First-principles data

At the rev-vdW-DF2 level, the reaction Ru(cymene)(tmm)* → Ru(tmm)* + cymene* on Ru(0001) precovered with 10.1 H per nm² (1.59 nm² cell, cymene: p-cymene, tmm: trimethylenemethane) (remark: this method missed its lab check on clean surfaces' barriers; the search may have missed a lower arrangement of the layer; any barrier to entering the layer is left out; DFT didn't follow the whole path) shows an apparent activation energy relative to the gas-phase reactant of -0.30 eV.

According to rev-vdW-DF2, the elementary step (CH3)3CNH2* → (CH3)3CNH* + H* on CH2CHCH2-covered Mo(110) with 2.7 preadsorbed CH2CHCH2 per nm² (1.12 nm² cell) (remark: this method missed its lab check on clean surfaces' barriers; the barrier may be too high, as the path starts above the reactants' lowest state; any barrier to entering the layer is left out) has an apparent activation energy relative to the gas-phase reactant of -0.03 eV.